Mn2AlO6 (space group P-31m), (10-10) surface, 16.3 Å film / HSE (remark: doubtful: it includes the strain energy of another functional's geometry) / surface energy: 1.65 J/m2
C1 Mo1 N3 Ti7 (space group Cm) / r²SCAN / density of states within about 0.4 eV of the Fermi level: 0.460 states/eV per atom
Ag1 Au1 Br4 Cl2 Cs2(100) surface (space group I4/mmm), 3.8 Å thick / HSE / calculated smallest direct gap: 2.221 eV
Cd1 Hg4 Se4 Te1 (space group I-4m2) / Stillinger-Weber (force field) / lowest optical phonon at the zone centre (negative if imaginary): 34.83 cm⁻¹
Al3 Ru1 Sc3 Sn2 (space group P-62m) / SevenNet-l3i5 (machine-learned potential) / shear modulus (Hill average): 34.55 GPa / Young's modulus (Hill average): 91.53 GPa / elastic constant C11: 125.5 GPa / elastic constant C12: 69.87 GPa / elastic constant C13: 66.17 GPa / elastic constant C33: 127.3 GPa
C2 Ga1 Zr4 (space group Cmcm), neutral Zr vacancy (V_{Zr}) (4-fold site), 42-atom supercell, elemental reference states / r²SCAN / formation energy: 6.28 eV
Sc4Pd2Al (space group R-3m), (0001) surface, 7.3 Å film / WC (remark: doubtful: it includes the strain energy of another functional's geometry) / surface energy: 1.03 J/m2
PdNb2Se2S4 (space group C2/m) / PET-MAD-S 1.6 (machine-learned potential) (remark: doubtful: it includes the strain energy of another functional's geometry) / energy of mixing from PdNb2S6 and PdNb2Se6 in the C2/m structure: -5.665 meV/atom
orthorhombic copper germanate, Ag substitutional on Ge (Ag_{Ge}), substitution level 1/8 / rVV10 (remark: not the ground state) / net spin moment of the cell: 5 μB / largest spin moment on one atom: 0.607 μB
S1 Se1 Si1 (space group P-1), Cl substitutional on S (Cl_{S}), substitution level 1/12 / DD-r2SCANH / calculated widest gap near the Fermi level: 2.762 eV / calculated gap between filled and empty levels: 2.762 eV / net spin moment of the cell: 1 μB / largest spin moment on one atom: 0.283 μB
Fe6 Ge1 Mn3 Si2 (space group Immm) / GGA-PBEsol / mean distance from Ge to its 8 nearest neighbours: 2.435 Å
D024 TiPd₃, Mo substitutional on Ti (Mo_{Ti}) (site 2 of 2), substitution level 1/12 / rev-vdW-DF2 / density of states within about 0.4 eV of the Fermi level: 0.638 states/eV per atom
SnTe (space group Fmmm) / rVV10 (remark: doubtful: it relaxed to a cell whose proportions differ from the given one's by over 8%) / density of states within about 0.4 eV of the Fermi level: 0.255 states/eV per atom
GeSeTe (space group P21/m) / LDA (remark: doubtful: it includes the strain energy of another functional's geometry) / formation energy: -0.09 eV/atom
4H-germanium, substitutional Te (Te_{Ge}) (site 2 of 2), substitution level 1/72 / r²SCAN / lattice constant a: 4.037 Å / lattice constant c: 13.16 Å / mean distance from the doped site to its 4 nearest neighbours: 2.740 Å / change in volume per atom: 1.874 %
Al4 N3 P1 (space group Pm) / mBJ / calculated band gap: 1.50 eV
As1 In4 P3 (space group P3m1), neutral P antisite on the As site (P_{As}), 32-atom supercell, elemental reference states / PET-MAD-S 1.6 (machine-learned potential) / formation energy: -0.03 eV
Au2 Co2 Cu1 Hf3 (space group Ama2) / r²SCAN / density: 14.16 g/cm³ / mean distance to the nearest neighbour: 2.619 Å / lattice constant a: 6.345 Å / lattice constant b: 11.90 Å / lattice constant c: 6.896 Å / mean distance from Au to its 12 nearest neighbours: 2.920 Å
As1 Ga1 In1 P1 (space group Pmm2), S substitutional on P (S_{P}) (next to 2 Ga and 2 In), substitution level 1/8 / r2SCAN+D3(BJ) (remark: doubtful) / substitution energy: 0.21 eV
S3 Sr2 Y1 (space group P-3m1), neutral S vacancy (V_{S}) (next to 6 Sr), 24-atom supercell / r²SCAN / density of states within about 0.4 eV of the Fermi level: 0.288 states/eV per atom
Ba4 Cu1 Mg2 Rh1 (space group P-6m2), Au substitutional on Cu (Au_{Cu}), substitution level 1/4 / HSE / density of states within about 0.4 eV of the Fermi level: 0.699 states/eV per atom
B2 RhIn, Sn substitutional on In (Sn_{In}), substitution level 1/16 / r2SCAN+SOC / density of states within about 0.4 eV of the Fermi level: 0.511 states/eV per atom
Co1 Mo1 Rh1 Ta1 (space group Fmmm) / LDA / calculated band gap: 0.00 eV
In4 Sc5 Zr1 (space group P4/mmm), neutral In antisite on the Zr site (In_{Zr}), 40-atom supercell / r²SCAN / density of states within about 0.4 eV of the Fermi level: 0.825 states/eV per atom